transition-state theory with Eckart tunneling on PW6B95-D3(BJ)//ωB97X-D3(BJ) gives gas-phase NH<sub>3</sub> addition to W((CH<sub>3</sub>)<sub>3</sub>CN)2(N(CH<sub>3</sub>)<sub>2</sub>)2 forming W((CH<sub>3</sub>)<sub>3</sub>CNH)((CH<sub>3</sub>)<sub>3</sub>CN)(N(CH<sub>3</sub>)<sub>2</sub>)2(NH<sub>2</sub>) (remark: not checked against measurements; may be far slower at low pressure) a log10 of the rate constant in cm³ molecule⁻¹ s⁻¹ (100 °C, high-pressure limit) of -26.8, a log10 of the rate constant in cm³ molecule⁻¹ s⁻¹ (200 °C, high-pressure limit) of -24.4, a log10 of the rate constant in cm³ molecule⁻¹ s⁻¹ (300 °C, high-pressure limit) of -22.7 and a log10 of the rate constant in cm³ molecule⁻¹ s⁻¹ (400 °C, high-pressure limit) of -21.4.
transition-state theory with Eckart tunneling on PBE0-D3(BJ)//ωB97X-D3(BJ) gives the reaction of GeCl<sub>4</sub> with Si<sub>2</sub>Cl<sub>6</sub> to form GeCl<sub>3</sub>SiCl<sub>3</sub> and SiCl<sub>4</sub> in the gas phase (remark: not checked against measurements) a log10 of the rate constant in cm³ molecule⁻¹ s⁻¹ (100 °C, high-pressure limit) of -56.4, a log10 of the rate constant in cm³ molecule⁻¹ s⁻¹ (200 °C, high-pressure limit) of -47.7, a log10 of the rate constant in cm³ molecule⁻¹ s⁻¹ (300 °C, high-pressure limit) of -42.0 and a log10 of the rate constant in cm³ molecule⁻¹ s⁻¹ (400 °C, high-pressure limit) of -37.9.
transition-state theory with Eckart tunneling on r²SCAN-D4//ωB97X-D3(BJ) gives the gas-phase abstraction MoH2(EtCp)2 + NH2 → MoH(EtCp)2 + NH3 (remark: not checked against measurements; overstated, as the saddle lies below the reactants) a log10 of the rate constant in cm³ molecule⁻¹ s⁻¹ (100 °C, high-pressure limit) of -11.3, a log10 of the rate constant in cm³ molecule⁻¹ s⁻¹ (200 °C, high-pressure limit) of -11.7, a log10 of the rate constant in cm³ molecule⁻¹ s⁻¹ (300 °C, high-pressure limit) of -11.9 and a log10 of the rate constant in cm³ molecule⁻¹ s⁻¹ (400 °C, high-pressure limit) of -12.1.
transition-state theory with Eckart tunneling on PW6B95-D3(BJ)//ωB97X-D3(BJ) gives AlH(CH3)2 + (CH3)2NNH2 → Al(CH3N(CH3)NH)(CH3)2 + H2 (protonolysis, gas phase) (remark: the same calculation in ωB97M-V missed its lab check on rates) a log10 of the rate constant in cm³ molecule⁻¹ s⁻¹ (100 °C, high-pressure limit) of -15.3, a log10 of the rate constant in cm³ molecule⁻¹ s⁻¹ (200 °C, high-pressure limit) of -15.3, a log10 of the rate constant in cm³ molecule⁻¹ s⁻¹ (300 °C, high-pressure limit) of -15.2 and a log10 of the rate constant in cm³ molecule⁻¹ s⁻¹ (400 °C, high-pressure limit) of -15.1.
transition-state theory with Eckart tunneling on ωB97M-V//ωB97X-D3(BJ) predicts that the exchange reaction TaH(CH<sub>3</sub>)<sub>2</sub>Cl<sub>2</sub>(g) + AlH<sub>3</sub>(g) → TaH<sub>2</sub>(CH<sub>3</sub>)Cl<sub>2</sub>(g) + AlH<sub>2</sub>(CH<sub>3</sub>)(g) (remark: not checked against measurements; overstated, as the saddle lies below the reactants) has a log10 of the rate constant in cm³ molecule⁻¹ s⁻¹ (100 °C, high-pressure limit) of -9.8, a log10 of the rate constant in cm³ molecule⁻¹ s⁻¹ (200 °C, high-pressure limit) of -10.5, a log10 of the rate constant in cm³ molecule⁻¹ s⁻¹ (300 °C, high-pressure limit) of -11.1 and a log10 of the rate constant in cm³ molecule⁻¹ s⁻¹ (400 °C, high-pressure limit) of -11.5.
transition-state theory with Eckart tunneling on CCSD(T)//ωB97X-D3(BJ) predicts that the reaction of SiCl(CH<sub>3</sub>)(OH)<sub>2</sub> with H<sub>2</sub>O to form SiCl(OH)<sub>3</sub> and CH<sub>4</sub> in the gas phase (remark: the same calculation in ωB97M-V missed its lab check on rates; a lower saddle may exist) has a log10 of the rate constant in cm³ molecule⁻¹ s⁻¹ (100 °C, high-pressure limit) of -38.3, a log10 of the rate constant in cm³ molecule⁻¹ s⁻¹ (200 °C, high-pressure limit) of -33.4, a log10 of the rate constant in cm³ molecule⁻¹ s⁻¹ (300 °C, high-pressure limit) of -30.2 and a log10 of the rate constant in cm³ molecule⁻¹ s⁻¹ (400 °C, high-pressure limit) of -27.9.
transition-state theory with Eckart tunneling on r²SCAN-D4//ωB97X-D3(BJ) gives the reaction of MoClF<sub>3</sub> with HF to form MoF<sub>4</sub> and HCl in the gas phase (remark: the same calculation in ωB97M-V missed its lab check on rates) a log10 of the rate constant in cm³ molecule⁻¹ s⁻¹ (100 °C, high-pressure limit) of -16.8, a log10 of the rate constant in cm³ molecule⁻¹ s⁻¹ (200 °C, high-pressure limit) of -16.0, a log10 of the rate constant in cm³ molecule⁻¹ s⁻¹ (300 °C, high-pressure limit) of -15.4 and a log10 of the rate constant in cm³ molecule⁻¹ s⁻¹ (400 °C, high-pressure limit) of -15.0.
transition-state theory with Eckart tunneling on PW6B95-D3(BJ)//ωB97X-D3(BJ) gives the gas-phase protolysis PtF6 + HCl → PtClF5 + HF (remark: the same calculation in ωB97M-V missed its lab check on rates; overstated, as the saddle lies below the reactants; strong spin-orbit coupling is left out) a log10 of the rate constant in cm³ molecule⁻¹ s⁻¹ (100 °C, high-pressure limit) of -10.1, a log10 of the rate constant in cm³ molecule⁻¹ s⁻¹ (200 °C, high-pressure limit) of -10.2, a log10 of the rate constant in cm³ molecule⁻¹ s⁻¹ (300 °C, high-pressure limit) of -10.3 and a log10 of the rate constant in cm³ molecule⁻¹ s⁻¹ (400 °C, high-pressure limit) of -10.4.
transition-state theory with Eckart tunneling on CCSD(T)//ωB97X-D3(BJ) predicts that the reaction of Zn(C<sub>2</sub>H<sub>5</sub>)<sub>2</sub> with H<sub>2</sub>O<sub>2</sub> to form Zn(C<sub>2</sub>H<sub>5</sub>)(OOH) and C<sub>2</sub>H<sub>6</sub> in the gas phase (remark: the same calculation in ωB97M-V missed its lab check on rates; its basis overbinds saddles with such heavy atoms, so the barrier is probably too low) has a log10 of the rate constant in cm³ molecule⁻¹ s⁻¹ (100 °C, high-pressure limit) of -20.9, a log10 of the rate constant in cm³ molecule⁻¹ s⁻¹ (200 °C, high-pressure limit) of -19.6, a log10 of the rate constant in cm³ molecule⁻¹ s⁻¹ (300 °C, high-pressure limit) of -18.7 and a log10 of the rate constant in cm³ molecule⁻¹ s⁻¹ (400 °C, high-pressure limit) of -18.0.
transition-state theory with Eckart tunneling on PW6B95-D3(BJ)//ωB97X-D3(BJ) predicts that the gas-phase protolysis GeH2(OH)2 + H2O → GeH(OH)3 + H2 (remark: the same calculation in ωB97M-V missed its lab check on rates) has a log10 of the rate constant in cm³ molecule⁻¹ s⁻¹ (100 °C, high-pressure limit) of -34.3, a log10 of the rate constant in cm³ molecule⁻¹ s⁻¹ (200 °C, high-pressure limit) of -30.1, a log10 of the rate constant in cm³ molecule⁻¹ s⁻¹ (300 °C, high-pressure limit) of -27.2 and a log10 of the rate constant in cm³ molecule⁻¹ s⁻¹ (400 °C, high-pressure limit) of -25.2.
transition-state theory with Eckart tunneling on PW6B95-D3(BJ)//ωB97X-D3(BJ) gives the exchange reaction SiH<sub>3</sub>N(CH<sub>3</sub>)<sub>2</sub>(g) + SiCl(CH<sub>3</sub>)<sub>3</sub>(g) → SiH<sub>2</sub>ClN(CH<sub>3</sub>)<sub>2</sub>(g) + SiH(CH<sub>3</sub>)<sub>3</sub>(g) (remark: not checked against measurements) a log10 of the rate constant in cm³ molecule⁻¹ s⁻¹ (100 °C, high-pressure limit) of -36.5, a log10 of the rate constant in cm³ molecule⁻¹ s⁻¹ (200 °C, high-pressure limit) of -32.1, a log10 of the rate constant in cm³ molecule⁻¹ s⁻¹ (300 °C, high-pressure limit) of -29.1 and a log10 of the rate constant in cm³ molecule⁻¹ s⁻¹ (400 °C, high-pressure limit) of -27.1.
transition-state theory with Eckart tunneling on PW6B95-D3(BJ)//ωB97X-D3(BJ) gives the gas-phase protolysis MoCp2Cl2 + HCOOH → Mo(HCOO)CpCl2 + CpH (remark: the same calculation in ωB97M-V missed its lab check on rates; needs a change of spin, so may be far slower; another path, which needs no crossing of spins, may set the rate) a log10 of the rate constant in cm³ molecule⁻¹ s⁻¹ (100 °C, triplet path, high-pressure limit) of -32.3, a log10 of the rate constant in cm³ molecule⁻¹ s⁻¹ (200 °C, triplet path, high-pressure limit) of -28.6, a log10 of the rate constant in cm³ molecule⁻¹ s⁻¹ (300 °C, triplet path, high-pressure limit) of -26.2 and a log10 of the rate constant in cm³ molecule⁻¹ s⁻¹ (400 °C, triplet path, high-pressure limit) of -24.3.
transition-state theory with Eckart tunneling on ωB97M-V//ωB97X-D3(BJ) gives the reaction of Ta(CH<sub>3</sub>O)<sub>2</sub>(OH)<sub>3</sub> with H<sub>2</sub>O to form Ta(CH<sub>3</sub>O)(OH)<sub>4</sub> and CH<sub>3</sub>OH in the gas phase (remark: this method missed its lab check on rates; overstated, as the saddle lies below the reactants) a log10 of the rate constant in cm³ molecule⁻¹ s⁻¹ (100 °C, high-pressure limit) of -13.3, a log10 of the rate constant in cm³ molecule⁻¹ s⁻¹ (200 °C, high-pressure limit) of -13.3, a log10 of the rate constant in cm³ molecule⁻¹ s⁻¹ (300 °C, high-pressure limit) of -13.4 and a log10 of the rate constant in cm³ molecule⁻¹ s⁻¹ (400 °C, high-pressure limit) of -13.3.
transition-state theory with Eckart tunneling on CCSD(T)//ωB97X-D3(BJ) predicts that the abstraction reaction Zn(C<sub>2</sub>H<sub>5</sub>)<sub>2</sub> + CH<sub>3</sub> → Zn(C<sub>2</sub>H<sub>4</sub>)(C<sub>2</sub>H<sub>5</sub>) + CH<sub>4</sub> in the gas phase (remark: this method's rates of abstraction were about tenfold off measurements; its basis overbinds saddles with such heavy atoms, so the barrier is probably too low) has a log10 of the rate constant in cm³ molecule⁻¹ s⁻¹ (100 °C, high-pressure limit) of -18.4, a log10 of the rate constant in cm³ molecule⁻¹ s⁻¹ (200 °C, high-pressure limit) of -17.4, a log10 of the rate constant in cm³ molecule⁻¹ s⁻¹ (300 °C, high-pressure limit) of -16.6 and a log10 of the rate constant in cm³ molecule⁻¹ s⁻¹ (400 °C, high-pressure limit) of -16.0.
transition-state theory with Eckart tunneling on PBE0-D3(BJ)//ωB97X-D3(BJ) gives the gas-phase ligand exchange SiH2(CH2CH3)(N(CH3)2) + Zn(C2H5)2 → SiH(CH2CH3)2(N(CH3)2) + ZnH(C2H5) (remark: not checked against measurements) a log10 of the rate constant in cm³ molecule⁻¹ s⁻¹ (100 °C, high-pressure limit) of -27.4, a log10 of the rate constant in cm³ molecule⁻¹ s⁻¹ (200 °C, high-pressure limit) of -25.2, a log10 of the rate constant in cm³ molecule⁻¹ s⁻¹ (300 °C, high-pressure limit) of -23.7 and a log10 of the rate constant in cm³ molecule⁻¹ s⁻¹ (400 °C, high-pressure limit) of -22.6.
transition-state theory with Eckart tunneling on ωB97M-V//ωB97X-D3(BJ) gives the abstraction reaction SiH<sub>3</sub>N(CH<sub>3</sub>)<sub>2</sub> + NH<sub>2</sub> → SiH<sub>3</sub>N(CH<sub>2</sub>)(CH<sub>3</sub>) + NH<sub>3</sub> in the gas phase a log10 of the rate constant in cm³ molecule⁻¹ s⁻¹ (100 °C, high-pressure limit) of -15.1, a log10 of the rate constant in cm³ molecule⁻¹ s⁻¹ (200 °C, high-pressure limit) of -14.7, a log10 of the rate constant in cm³ molecule⁻¹ s⁻¹ (300 °C, high-pressure limit) of -14.4 and a log10 of the rate constant in cm³ molecule⁻¹ s⁻¹ (400 °C, high-pressure limit) of -14.1.